DFT results

Compound; Space group; System; Method; Remark; Result
gas-phase reaction C6H5NH2 + cyclo[OSiH2OSiH2OSiH2] → C6H5NHSiH2OSiH2OSiH2OH; -; "second reactant: a molecular model of a siloxane ring of three Si; surface modeled: silica"; transition-state theory with Eckart tunneling on PBE0-D3(BJ)//ωB97X-D3(BJ); not checked against measurements; "common logarithm of the high-pressure limiting rate coefficient in cm³ molecule⁻¹ s⁻¹ at 100 °C -30.9; common logarithm of the high-pressure limiting rate coefficient in cm³ molecule⁻¹ s⁻¹ at 200 °C -27.6; common logarithm of the high-pressure limiting rate coefficient in cm³ molecule⁻¹ s⁻¹ at 300 °C -25.4; common logarithm of the high-pressure limiting rate coefficient in cm³ molecule⁻¹ s⁻¹ at 400 °C -23.9"
m-zirconium dioxide; -; copper interstitial, ground-state configuration along the migration path; hybrid DFT (HSE06); not checked against measurements; "algebraically smallest eigenvalue of P_ij, the elastic dipole tensor, in the +1 charge state with E_F at the valence-band edge (positive if the crystal expands) 3.9 eV; middle principal elastic dipole moment at charge +1, Fermi level at VBM (sign convention: positive expands the crystal) 8.1 eV; most positive principal value of the elastic dipole tensor for charge state +1, Fermi level pinned at the VBM (positive for an expansive defect) 12.7 eV"
adsorbed SiH on the (111) surface of platinum; -; surface cell area 1.29 nm²; optB88-vdW//rev-vdW-DF2; the surface itself rearranges; E_form per adsorbate (mean, 7.0 nm⁻², reference states SiH4(g), H2(g)) -1.88 eV
quartz (silica); P3221, No. 154; gadolinium replacing silicon; DD-RSH-CAM; -; "shortest Gd–O bond length, q = -1 2.09 angstrom; Δr(Gd) from the lattice site, q = -1 0.30 angstrom"